Calculated properties

GGA-PBE gives neutral Y_i in monoclinic LaYTa2O8 (P2) (supercell of 24 atoms) (remark: doubtful) a net spin magnetization integrated over the cell of 1 μ_B and a largest local magnetic moment (spin contribution) of 0.368 μ_B. r²SCAN predicts that C substituting for N (site 1 of 2) in β-Si3N4 (P63/m) (12.5% C) (remark: doubtful) has a net spin magnetization integrated over the cell of 0.111 μ_B and a largest local magnetic moment (spin contribution) of 0.032 μ_B. GGA-PBE predicts that neutral Va_Ge (site 3 of 3) in monoclinic Ge3Si5 (Cm) (supercell of 32 atoms) (remark: doubtful) has a net spin magnetization integrated over the cell of 0.371 μ_B and a largest local magnetic moment (spin contribution) of 0.044 μ_B. HSE predicts that Sn_Sc in hexagonal Sc2O2S (P63/mmc) (1 in every 12 substituted) (remark: doubtful) has a net spin magnetization integrated over the cell of 0.500 μ_B and a largest local magnetic moment (spin contribution) of 0.187 μ_B. GGA-PBEsol gives Fe substituting for Ga in GaAlAsSb (Pmm2) (25% Fe) (remark: doubtful: the moment doesn't fit the electron count, so bands are partly filled on this k-mesh) a net spin magnetization integrated over the cell of 3.617 μ_B and a largest local magnetic moment (spin contribution) of 2.947 μ_B. r²SCAN+D3(BJ) predicts that Cd_Ga (next to 1 Ga and 3 Se) in trigonal In2Ga2SSe3 (P3m1) (with 25% cadmium) (remark: doubtful) has a net spin magnetization integrated over the cell of 0.154 μ_B and a largest local magnetic moment (spin contribution) of 0.037 μ_B. GGA-PBEsol gives Br_Te in tetragonal Mg2TeSe (P-4m2) (1 in every 8 substituted) (remark: doubtful) a net spin magnetization integrated over the cell of 0.497 μ_B and a largest local magnetic moment (spin contribution) of 0.010 μ_B. PBE0 gives neutral Va_Y in hexagonal MgY2Te4 (P-6m2) (supercell of 28 atoms) (remark: doubtful) a net spin magnetization integrated over the cell of 3 μ_B. PBEsol+D3 predicts that As substituting for S in Zn2SSe (P3m1) (under +1% of biaxial strain in the (0001) plane, 1 in 9) (remark: doubtful) has a net spin magnetization integrated over the cell of 0.228 μ_B and a largest local magnetic moment (spin contribution) of 0.071 μ_B. GGA-PBE predicts that a neutral Cd vacancy (site 2 of 2) in CdZn2S3 (R3) (24-atom cell) (remark: doubtful: the moment doesn't fit the electron count, so bands are partly filled on this k-mesh) has a net spin magnetization integrated over the cell of 1.484 μ_B and a largest local magnetic moment (spin contribution) of 0.188 μ_B. GGA-PBE predicts that neutral H_i in trigonal Mg3CdZn2O6 (P3m1) (supercell of 36 atoms) (remark: doubtful) has a net spin magnetization integrated over the cell of 0.113 μ_B and a largest local magnetic moment (spin contribution) of 0.010 μ_B. GGA-PBEsol gives N_O (next to 1 Ge and 2 Sn) in orthorhombic SnGeO4 (Cmmm) (1 in every 16 substituted) a net spin magnetization integrated over the cell of 1 μ_B. RPBE gives a neutral P vacancy in GaP (R-3m) (28-atom cell) (remark: doubtful) a net spin magnetization integrated over the cell of 0.392 μ_B and a largest local magnetic moment (spin contribution) of 0.047 μ_B. r²SCAN+D3(BJ)-ATM predicts that neutral Va_Hf in rhombohedral Hf2ZrSe6 (R-3) (supercell of 36 atoms) (remark: doubtful: the moment doesn't fit the electron count, so bands are partly filled on this k-mesh) has a net spin magnetization integrated over the cell of 1.72 μ_B and a largest local magnetic moment (spin contribution) of 0.169 μ_B. GGA-PBEsol predicts that neutral Va_Be (site 1 of 2) in monoclinic Be2ZnCdO4 (Pm) (supercell of 32 atoms) has a net spin magnetization integrated over the cell of 2 μ_B and a largest local magnetic moment (spin contribution) of 0.434 μ_B. GGA-PBE predicts that C_N in B1 ScN (1 in every 16 substituted) (remark: doubtful: the moment doesn't fit the electron count, so bands are partly filled on this k-mesh) has a net spin magnetization integrated over the cell of 0.778 μ_B and a largest local magnetic moment (spin contribution) of 0.195 μ_B. r²SCAN predicts that Pb_Al in triclinic AlGaO3 (P-1) (1 in every 6 substituted) (remark: doubtful) has a net spin magnetization integrated over the cell of 1 μ_B. r²SCAN gives neutral Va_N in cubic GaAl3N4 (P-43m) (supercell of 32 atoms) a net spin magnetization integrated over the cell of 1 μ_B and a largest local magnetic moment (spin contribution) of 0.155 μ_B. DFT-LDA predicts that Ba substituting for K in K2PdCl4 (P4/mmm) (under +0.75% of biaxial strain in the (001) plane, 1 in 8) (remark: doubtful) has a net spin magnetization integrated over the cell of 0.434 μ_B and a largest local magnetic moment (spin contribution) of 0.056 μ_B. r²SCAN predicts that N substituting for O (next to 3 Mg and 1 Zn) in Mg2Zn3O5 (Imm2) (10% N) has a net spin magnetization integrated over the cell of 1 μ_B. HSE predicts that Ti_Al in orthorhombic Li2GaAlO4 (C2221) (with 25% titanium) (remark: doubtful) has a net spin magnetization integrated over the cell of 0.988 μ_B. GGA-PBEsol gives In_Si in orthorhombic MgZnSiO4 (Imma) (1 in every 8 substituted) (remark: doubtful) a net spin magnetization integrated over the cell of 0.156 μ_B and a largest local magnetic moment (spin contribution) of 0.007 μ_B. r²SCAN gives Al_Ge (4-fold site) in γ-Ge3N4 (1 in every 12 substituted) (remark: doubtful) a net spin magnetization integrated over the cell of 0.010 μ_B and a largest local magnetic moment (spin contribution) of 0.001 μ_B. PBEsol+D3 predicts that a neutral Sb vacancy in BaSb2O6 (P-31m) (27-atom cell) has a net spin magnetization integrated over the cell of 5 μ_B and a largest local magnetic moment (spin contribution) of 0.416 μ_B. rSCAN predicts that As substituting for Se in wurtzite CdSe (P63mc) (1 in 18) (remark: doubtful: the moment doesn't fit the electron count, so bands are partly filled on this k-mesh) has a net spin magnetization integrated over the cell of 0.600 μ_B and a largest local magnetic moment (spin contribution) of 0.128 μ_B. HSE gives Sb_S in trigonal HfSSe (P-3m1) (1 in every 8 substituted) (remark: doubtful) a net spin magnetization integrated over the cell of 0.000 μ_B and a largest local magnetic moment (spin contribution) of 0.000 μ_B. GGA-PBEsol predicts that N_O in scheelite-type PbWO4 (1 in every 16 substituted) (remark: doubtful) has a net spin magnetization integrated over the cell of 0.449 μ_B and a largest local magnetic moment (spin contribution) of 0.118 μ_B. GGA-PBEsol gives O substituting for F in CaF2 (Fm-3m) (1 in 16) a net spin magnetization integrated over the cell of 1 μ_B. TPSS predicts that neutral Cl_i in vacancy-ordered double perovskite Rb2TeCl6 (supercell of 36 atoms) has a net spin magnetization integrated over the cell of 1 μ_B and a largest local magnetic moment (spin contribution) of 0.371 μ_B. HSEsol predicts that I_S (next to 1 Pt and 2 Zr) in a sheet of ZrPtS2Se2 (with 25% iodine) (remark: doubtful) has a net spin magnetization integrated over the cell of 0.500 μ_B and a largest local magnetic moment (spin contribution) of 0.148 μ_B. PBE+D3(BJ) predicts that neutral Va_I in orthorhombic Cs3BrI2 (Cmmm) (supercell of 24 atoms) (remark: doubtful) has a net spin magnetization integrated over the cell of 0.111 μ_B and a largest local magnetic moment (spin contribution) of 0.027 μ_B. PW91 predicts that neutral Ti_Al in tetragonal TiRuIrAl (P4mm) (supercell of 32 atoms) (remark: doubtful: the moment doesn't fit the electron count, so bands are partly filled on this k-mesh) has a net spin magnetization integrated over the cell of 0.646 μ_B and a largest local magnetic moment (spin contribution) of 0.070 μ_B.